According to HSE, rhombohedral HfMg₂GeO₆ [#146] (at a pressure of 4 GPa) has a computed energy band gap of 6.4 eV.

At the HSE06@PBE level, orthorhombic ordered Mg₀.₂Cd₀.₈Te [#44] shows a computed energy band gap of 1.6 eV.

According to GGA-PBEsol, Ga4As3Sb [R3m] (-0.8% biaxial strain in the (0001) plane) has a computed energy band gap of 0.0 eV. Experiment gives GaAs0.75Sb0.25 (alloy, F-43m) a band gap of 1.08 eV (film, 300 K, photoemission).

According to LDA, ScAu2 [Fd-3m] has a computed energy band gap of 0.0 eV.